DFT results

Compound  Space group  System  Theory  Remark  Work function [eV]
(0 0 1) monoclinic Y3Te2S2 surface  C2/m  t_film = 14.4 Å  HSEsol  -  4.10
V3W3N4  P4mm  (110) surface, 6.1 Å film  hybrid DFT (HSE06)  -  3.76
(1 0 0) tetragonal AuBa2 surface  I4/mcm  t_film = 3.9 Å  r²SCAN+rVV10  -  2.12
(0 0 1) monoclinic Au6RhZr2 surface  C2/m  t_film = 6.2 Å  vdW-DF2  -  4.74
(0 1 0) orthorhombic Al4CuPdSc2 surface  Amm2  t_film = 10.3 Å  rev-vdW-DF2  -  4.30
(1 0 0) tetragonal IrRu3Hf4 surface  I4/mmm  t_film = 6.8 Å  hybrid DFT (HSE06)  -  4.40
HfN (hafnium nitride)  -  (11-20)-oriented slab, thickness ~8 Å, Mo replacing the outermost Hf atoms  DFT (r2SCAN)  -  4.17
(1 0 0) tetragonal GaPd2CaGe surface  P4/nmm  t_film = 8.3 Å  r²SCAN+rVV10+SOC  -  3.90
Ti2Cu3Si  P63/mmc  (10-10) surface, 4.2 Å film  HSEsol  doubtful  4.08
WTaS3Te  -  antimony at the tellurium position (Sb_Te) in a sheet, site fraction 1/6  DFT (r2SCAN)  doubtful  5.77
(1 0 0) tetragonal NiSrGe3 surface  I4mm  t_film = 6.5 Å  hybrid DFT (HSE06)  -  3.90
(10-10) hexagonal Co3IrNb2 surface  P6_3/mmc  t_film = 4.1 Å  hybrid DFT (HSE06)  -  3.88
(1 0 0) tetragonal ZrYAs surface  I4/mmm  t_film = 8.1 Å  MGGAC  -  3.60
(1 1 0) cubic ordered Mg0.5Zn0.5Sc surface  Fm-3m  t_film = 7.3 Å  BEEF-vdW  -  4.03
(1 1 0) tetragonal CuTiHf surface  I4mm  t_film = 8.6 Å  r²SCAN+D3(BJ)+SOC  -  4.03
(1 1 0) monoclinic Sn4Ni2Co surface  C2/m  t_film = 7.6 Å  r²SCAN+rVV10  -  4.60
Ti3Mo2Zn  -  (101) film, about 9 Å thick ({310} on the underlying cubic axes), with Zr for the outermost Ti  DFT-PBEsol  -  3.37
PtCo  -  (001)-oriented slab, thickness ~7 Å, Pd replacing the outermost Pt atoms  DFT (LDA)  -  5.43
(0 0 1) monoclinic PtRuTa2 surface  C2/m  t_film = 14.5 Å  AM05  -  3.88
(1 1 0) tetragonal RhFeTi4 surface  P4/mmm  t_film = 4.2 Å  r²SCAN+rVV10  -  4.23
(10-10) trigonal CoIr2Ru3 surface  P-3m1  t_film = 9.2 Å  BEEF-vdW  doubtful  5.03
CoRh  -  (110)-oriented slab, roughly 9 Å in thickness, corresponding to a {100} face of the cubic parent  MS-B86bl  doubtful  4.64
(0 1 0) monoclinic Ga3Co7 surface  C2/m  t_film = 4.0 Å  DFT (r2SCAN)  -  4.64
(1 1 0) tetragonal WFe5Si4 surface  P4/mmm  t_film = 3.8 Å  DFT-PBEsol  -  4.79